Simulation summary

Ag2CdGeS4 in I-42m, +2% [100] uniaxial strain; DFT-HSE06; lattice parameter c: 11.70 Å; D_calc: 4.705 g/cm^3; mean nearest-neighbour (NN) spacing: 2.359 Å; minimum distance from S to its nearest neighbors: 2.235 Å; maximum first-shell bond length around sulfur: 2.577 Å; mean ε_trans: -0.821 %; vs lab value: unstrained Ag2CdGeS4 (orthorhombic, Pmn2_1, Pmn21): density 4.8334 g/cm³ (X-ray density)
K2NiF4-type C2S in I4/mmm, biaxially strained by +2% in the (100) plane; DFT-r2SCAN; lattice parameter c: 11.87 Å; D_calc: 3.764 g/cm^3; mean nearest-neighbour (NN) spacing: 1.964 Å; minimum distance from Si to its nearest neighbors: 1.759 Å; maximum first-shell bond length around silicon: 1.828 Å; relative change in the (100) interplanar spacing: -1.339 %; vs lab value: unstrained Ca2SiO4 (II, orthorhombic): density 3.28 g/cm³ (298 K); unstrained Ca2SiO4 (α_HP, I4/mmm): a = 3.564, c = 11.66 Å
K2CaCdSb2 in P-4m2, +1.2% uniaxial strain along [100]; DFT-HSE06; lattice parameter c: 8.379 Å; D_calc: 3.720 g/cm^3; mean nearest-neighbour (NN) spacing: 3.255 Å; minimum distance from K to its nearest neighbors: 3.640 Å; maximum first-shell bond length around potassium: 3.907 Å; mean ε_trans: -0.252 %
tetragonal PTO in P4mm, biaxially strained by +4.5% in the (110) plane; DFT-r2SCAN (remark: doubtful: two programs disagree under PBEsol); lattice parameter c: 4.552 Å; vs lab value: unstrained PbTiO3 (tetragonal perovskite, P4mm): a = 3.902, c = 4.143 Å
PtSe2Br6 in P-1; rVV10; lattice parameter c: 8.902 Å; D_calc: 4.976 g/cm^3; mean nearest-neighbour (NN) spacing: 2.428 Å
CaAuZn2Si in I4mm, -3.6% uniaxial strain along [100]; DFT-r2SCAN; lattice parameter c: 11.18 Å; D_calc: 7.172 g/cm^3; mean nearest-neighbour (NN) spacing: 2.595 Å; minimum distance from Ca to its nearest neighbors: 3.116 Å; maximum first-shell bond length around calcium: 3.615 Å; mean ε_trans: 0.967 %
InGeCrF6 in P3, +1.5% [11-20] uniaxial strain; rVV10 (remark: doubtful); lattice parameter c: 5.188 Å; minimum distance from Ge to its nearest neighbors: 2.026 Å; maximum first-shell bond length around germanium: 2.039 Å
chalcopyrite copper gallium telluride, +1% [100] uniaxial strain; DFT-HSE06; lattice parameter c: 11.99 Å; D_calc: 5.815 g/cm^3; mean nearest-neighbour (NN) spacing: 2.610 Å; minimum distance from Te to its nearest neighbors: 2.599 Å; maximum first-shell bond length around tellurium: 2.645 Å; mean ε_trans: -0.335 %; vs lab value: unstrained CuGaTe2 (chalcopyrite, I-42d): a = 6.013, c = 11.92 Å, density 5.99 g/cm³
CsRb2KS2 in P-4m2, +2.4% uniaxial strain along [100]; DFT-r2SCAN; lattice parameter c: 7.756 Å; D_calc: 2.836 g/cm^3; mean nearest-neighbour (NN) spacing: 3.336 Å; minimum distance from K to its nearest neighbors: 3.284 Å; maximum first-shell bond length around potassium: 3.363 Å; mean ε_trans: -0.790 %
strontium lanthanum tin oxide SrLa2SnO6 in R-3, -3% [11-20] uniaxial strain; DFT-r2SCAN; lattice parameter c: 14.52 Å; D_calc: 6.232 g/cm^3; mean nearest-neighbour (NN) spacing: 2.157 Å; minimum distance from Sr to its nearest neighbors: 2.418 Å; maximum first-shell bond length around strontium: 2.478 Å; mean ε_trans: 0.969 %
Si2CGe in P-4m2, -0.5% uniaxial strain along [100]; DFT-r2SCAN; lattice parameter c: 9.951 Å; D_calc: 3.887 g/cm^3; mean nearest-neighbour (NN) spacing: 2.106 Å; minimum distance from Ge to its nearest neighbors: 2.287 Å; maximum first-shell bond length around germanium: 2.303 Å; mean ε_trans: 0.108 %
Al5C3N in P63mc, +1.5% biaxial strain in the (10-10) plane; DFT-r2SCAN; lattice parameter c: 22.01 Å; D_calc: 2.956 g/cm^3; mean nearest-neighbour (NN) spacing: 1.934 Å; minimum distance from Al to its nearest neighbors: 1.858 Å; maximum first-shell bond length around aluminum: 2.175 Å; relative change in the (10-10) interplanar spacing: -0.739 %; vs lab value: unstrained Al5C3N (E9_4 type, P63mc): a = 3.29, c = 21.64 Å; unstrained Al5C3N (P63mc): density 3.039 g/cm³ (X-ray density, X-ray diffraction)
CuInGeS4 in I-4, biaxially strained by +2% in the (100) plane; DFT-r2SCAN; lattice parameter c: 10.29 Å; D_calc: 3.943 g/cm^3; mean nearest-neighbour (NN) spacing: 2.286 Å; minimum distance from S to its nearest neighbors: 2.240 Å; maximum first-shell bond length around sulfur: 2.496 Å; relative change in the (100) interplanar spacing: -2.083 %; vs lab value: unstrained CuInGeS4 (tetragonal): density 4.09 g/cm³ (calculated from lattice parameters, X-ray)
Au2HgGeTe4 in I-42m, -1% [100] uniaxial strain; DFT-r2SCAN; lattice parameter c: 12.46 Å; D_calc: 7.727 g/cm^3; mean nearest-neighbour (NN) spacing: 2.698 Å; minimum distance from Te to its nearest neighbors: 2.655 Å; maximum first-shell bond length around tellurium: 2.876 Å; mean ε_trans: 0.421 %
Ba-Hg-Cu compound Ba2HgCu in R3m; DFT-r2SCAN (remark: doubtful); lattice parameter c: 25.46 Å
Sc-Rh-Pt compound ScRhPt2 in P4/mmm, +1% [100] uniaxial strain; DFT-r2SCAN; lattice parameter c: 3.984 Å; D_calc: 14.46 g/cm^3; mean nearest-neighbour (NN) spacing: 2.785 Å; minimum distance from Pt to its nearest neighbors: 2.785 Å; maximum first-shell bond length around platinum: 2.810 Å; mean ε_trans: -0.328 %